Simulation summary

## a-HfO2 surface, F surface density 6.7 nm⁻², reaction Hf* + 4 F* + 2 C2H6(g) → Hf vacancy + HfF2(C2H5)2(g) + 2 HF(g) at a top Hf atom (originally bonded to 5 F and 1 O), 1.19 nm² cell
RPBE//r2SCAN+rVV10 results
remark: r2SCAN+rVV10 missed its lab check on which materials etch; one patch of a glass that a learned potential made; the surface is metastable, as it has a lower form
overall reaction energy per removed atom: 6.34 eV

## a-InGaZnO (In:Ga:Zn = 4:1:1), In atom (neighbours O at 2.03, 2.06, 2.11, 2.18 and 2.28 Å; nearest metal Ga at 3.30 Å; 2.76 Å from the defect) at interstitial H (charge +1; as a hydroxyl; nearest metals In at 2.7 Å, Ga at 2.7 Å, In at 2.7 Å, In at 2.8 Å and In at 2.9 Å)
r2SCAN ΔSCF results
remark: not checked against measurements; a learned potential made the glass; without the cell's charged background, about 0.2 eV higher per unit of positive charge
In 3d core-level shift (CLS) from the mean In binding energy in the pristine film: 0.48 eV

## a-InGaZnO4:O_i, at a site where it rests at charge 0 as a peroxide ion, with O bonded to Ga at 1.88 Å, Zn at 1.98 Å, and O bonded to Zn at 2.02 Å, In at 2.45 Å
DD-PBE0 results
remark: a learned potential made the glass; not checked against measurements, and a related check on crystals missed; a single hole may be bound too weakly; one site in one model; includes a lasting rearrangement of the glass
effective correlation energy U: -0.61 eV

## gaseous PCl2(OiPr), name: dichloro(isopropoxy)phosphine
ωB97M-V//ωB97X-D3(BJ) results
P-centred 3p character of the orbital holding the additional electron in the structurally relaxed anion: 70 %
Cl-centred 3p character of the orbital holding the additional electron in the structurally relaxed anion: 19 %
O-centred 2p character of the orbital holding the additional electron in the structurally relaxed anion: 5 %
RMS radius of the excess-electron orbital in the relaxed anion: 1.8 Å

## a-InGaZnO (In:Ga:Zn = 5:1:3), Zn atom (with a share of the trapped electrons; neighbours O at 2.00, 2.05 and 2.46 Å; nearest metal Zn at 2.51 Å; 1.84 Å from the defect) at an O vacancy (charge 0; the missing O was bonded to 2 In and 2 Zn; nearest metals Zn at 1.7 Å, Zn at 1.8 Å, In at 2.4 Å, In at 2.7 Å and Zn at 2.7 Å)
HSE06 on r2SCAN geometries results
remark: such values missed their lab check; a learned potential made the glass
C_Q(⁶⁷Zn): 31.4 MHz
asymmetry η_Q of the quadrupole coupling tensor: 0.66

## Al3Zr (I4/mmm), (103) surface plane, outer planes as cut: Zr/Al/Zr/Al at depths of 0.0/0.5/0.9/1.3 Å, axes: 4.0 × 4.0 × 17.3 Å
RPBE//rev-vdW-DF2 results
remark: not checked against measurements
specific surface energy (at mid-range chemical potentials): 2.10 J m⁻²

## low quartz (SiO2), N_i center, charge +1
r2SCAN results
remark: such values missed their lab check; the frozen core may make Si's shifts 10 to 20% too large
Si 2p binding energy shift from the defect-free crystal in the initial-state approximation, for one atom 2.2 Å from the defect centre (lower value of 2 site types at this distance): 1.46 eV
initial-state Si 2p core-level shift (CLS, binding-energy scale) from pristine bulk for one atom in the shell 2.2 Å from the defect center, higher in value of the shell's 2 site classes: 1.52 eV
initial-state Si 2p core-level shift ΔE_B with respect to the perfect crystal for the atom at 3.3 Å from the defect centre: 0.76 eV
initial-state Si 2p core-level shift ΔE_B with respect to the perfect crystal for the atom at 3.6 Å from the defect centre: 0.71 eV

## I atom elimination from AlI2 upon gas-phase electron capture to leave the AlI⁻ anion
ωB97M-V//ωB97X-D3(BJ) results
remark: not checked against measurements
thermodynamic threshold energy at 0 K: 1.10 eV